Simulation summary

Calculations on the band of the skeletal bend at C bonded to Ni, O and Ru (mixed with the skeletal bend at Ni bonded to three C and three Ru; the lower in wavenumber of 2 such; one mode per cell) at the reacting site after the step Ni(CO)4 → Ni(CO)3* + CO* on pristine Ru(0001) (in-plane cell area of 1.0 nm²) with r2SCAN+rVV10 (remark: the product may have lower forms) yield a band composition (share of the assigned motion) of 37 %.